r²SCAN run on Hf₂RePt [Fm3̄m, No. 225] finished: volumetric mass density = 17.33 g cm⁻³, ΔE vs. competing phases = 95 meV/atom, cohesive energy = 7.22 eV/atom, Fermi-level density of states = 0.83 per eV per atom
r²SCAN run on Cu5InSi2Se8 [C2], (100) surface finished: E_surf = 0.40 J/m²